First-principles data

* TaCu [P4/nmm], (100) surface, 11.1 Å film: r²SCAN work function 4.22 eV
* monoclinic IrRhAl4 [C2/m], (010) surface, film thickness 3.6 Å: HSE work function 3.88 eV
* tetragonal Y8Al [I4/mmm], (110) surface, film thickness 14.8 Å: AM05 work function 2.16 eV
* CsCuF3 [I4/mcm], (100) surface, 9.7 Å film: HSE work function 5.85 eV
* cubic Nb2CrMn [Fm-3m], (110) surface, film thickness 10.8 Å: LDA work function 4.80 eV
* Ba2LaRh [P4/nmm], (100) surface, 8.2 Å film: HSE work function 2.33 eV
* trigonal RuNi [P3m1], (11-20) surface, film thickness 6.6 Å: HSE work function 4.48 eV
* Ti3B4 [Immm], (100) surface, 7.6 Å film: MS-PBEl work function 3.82 eV
* full-Heusler MnCo2Al, (110) surface, film thickness 8.0 Å: r²SCAN (remark: doubtful) work function 4.72 eV
* Mg3PtPd, (001) slab, t_film ≈ 9 Å, surface ∥ parent {110}_tet, Li replacing the outermost Mg: r²SCAN work function 3.60 eV
* rhombohedral Mg3Ni2In2 [R-3m], (10-11) surface, film thickness 11.5 Å: r²SCAN+rVV10 (remark: doubtful: the cells may differ in a second way, such as a distortion that only some of them made, so their differences needn't come from the stated change) work function 3.55 eV
* YAgCu [I4mm], (110) surface, 5.0 Å film: GGA-PBEsol work function 3.28 eV
* Pt2Zn4AlSi, (11-20) slab, ca. 10 Å thick, in the ordered crystal's own setting: r²SCAN work function 4.77 eV
* Pd5SnTe2 [I4/mmm], sheet, 1 layer: TASK (remark: doubtful) work function 4.29 eV
* Pt6Cu5Sb, (001) slab, approximately 12 Å thick, indexed in the ordered unit cell, with Ni on the outermost Cu sites: SOGGA work function 5.30 eV
* orthorhombic NbFeP [Pnma], (010) surface, film thickness 7.1 Å: LDA work function 4.67 eV